- NaAgHgSiTe4 (space group I-4, no. 82): r2SCAN (remark: without LO-TO splitting) highest phonon wavenumber at q = 0 (without LO–TO splitting) 345 cm-1
- rock-salt TiN, +2.4% biaxial strain in the (111) plane, other dimensions held: PBEsol basal-plane resistivity due to electron-phonon scattering at 300 K 18.68 μΩ·cm, 300 K lattice-scattering resistivity along c 17.63 μΩ·cm, dimensionless electron–phonon coupling λel-ph 0.769, mean free path le of conduction electrons at 300 K 3.463 nm [measured: unstrained TiN (face-centred cubic, Fm-3m): resistivity 25 μΩ cm (298 K); unstrained TiN (fcc, Fm-3m): resistivity 21.7 μΩ cm (293 K)]